{"formula": "TS3 for Ga–N bond cleavage in GaCl2(H2O)-NHGa(OH)2(H2O) (GaN cluster model) by aqueous HF2⁻", "case": "3 further explicit waters, etchant at 1 mol/L, a path on which the metal first binds the new group; at this point: Ga-N breaks", "xc": "B3LYP-D4/C-PCM", "r(Ga–N_leaving) [Å]": 3.281, "abs(ν_imag) [cm^-1]": 52}